## slab model of the tetragonal Hf₀.₅Zr₀.₅O₂ (001) surface (P42/nmc, free-standing, 4 cation layers), indexed on a 3.6 × 3.6 × 5.2 Å cell, Hf and Zr in alternate planes, with 2 H2O taken up on each face per 26 Å² cell
r2SCAN+rVV10 results
remark: not checked against measurements; it may have no barrier to the lower form; sensitive to the arrangement of H; only metastable
layer-averaged bond length for cation layer 1 (layer 1 at the face with the higher vacuum level): 2.188 Å
layer-averaged bond length for cation layer 2 (layer 1 at the face with the higher vacuum level): 2.138 Å
layer-averaged bond length for cation layer 3 (layer 1 at the face with the higher vacuum level): 2.164 Å
layer-averaged bond length for cation layer 4 (layer 1 at the face with the higher vacuum level): 2.178 Å

## freestanding (110)-oriented HfO₂ thin film 6 cation layers thick, cut from the ferroelectric orthorhombic Pca2_1 phase, polar axis c, bare
r2SCAN+rVV10 results
remark: not checked against measurements
avg. bond length (cation layer no. 1 from the surface, top/bottom avg.): 2.060 Å
avg. bond length (cation layer no. 2 from the surface, top/bottom avg.): 2.125 Å
avg. bond length (cation layer no. 3 from the surface, top/bottom avg.): 2.127 Å

## a free-standing (010) film of 6 cation layers cut from antipolar orthorhombic (Pbca) ZrO2, indexed on a 10.1 × 5.3 × 5.1 Å cell, with 2 × (O replaced by 2 F) on each face per 51 Å² cell
r2SCAN+rVV10 results
remark: not checked against measurements
avg. bond length (cation layer no. 1 from the surface, top/bottom avg.): 2.095 Å
avg. bond length (cation layer no. 2 from the surface, top/bottom avg.): 2.149 Å
avg. bond length (cation layer no. 3 from the surface, top/bottom avg.): 2.150 Å